Task: estimate the RPBE result for a lone O ad-atom on Ni(111).
Answer: distance to the nearest Ni atom (at its lowest site) 1.85 Å, height above the clean surface's outermost atom (at its lowest site) 1.20 Å, Bader charge (at its lowest site) -0.89 e, magnitude of its Hirshfeld spin moment (at its lowest site) 0.14 μB and energy in the hcp hollow less that in the fcc hollow 0.113 eV